First-principles data

| Crystal | Space group | Case | Method | Remark | Result |
|---|---|---|---|---|---|
| TlBiS2 (thallium bismuth disulfide) | R-3m | - | HSE06 with spin–orbit coupling | - | intrinsic charge-carrier density (ni, 300 K) 6.6e+15 per cm³; intrinsic charge-carrier density (ni, 600 K) 3.3e+17 per cm³; intrinsic charge-carrier density (ni, 900 K) 2.1e+18 per cm³ |
| NbOI2 (niobium oxydiiodide) | C2 | negative charge carriers (e⁻) | HSE06 with spin–orbit coupling | - | thermopower at 600 K for a doping level of 1e+18 cm⁻³ -662 μV/K; thermopower at 600 K for a doping level of 1e+19 cm⁻³ -464 μV/K; thermopower at 600 K for a doping level of 1e+20 cm⁻³ -268 μV/K; thermopower at 600 K for a doping level of 1e+21 cm⁻³ -85 μV/K |
| CsCl-type iron rhodium | - | - | DFT-r2SCAN | without LO-TO splitting | highest Γ-point phonon frequency 208 1/cm |
| Ge4Se3S | P-1 | - | r2SCAN+rVV10 | - | root mean square displacement (RMSD) of Ge along the crystallographic a axis at 298 K 0.122 Å; root-mean-square displacement of germanium atoms along b at 298 K 0.123 Å; rms thermal displacement of Ge atoms parallel to c at 298 K 0.123 Å; root mean square displacement (RMSD) of Se along the crystallographic a axis at 298 K 0.114 Å; root-mean-square displacement of selenium atoms along b at 298 K 0.114 Å; rms thermal displacement of Se atoms parallel to c at 298 K 0.116 Å |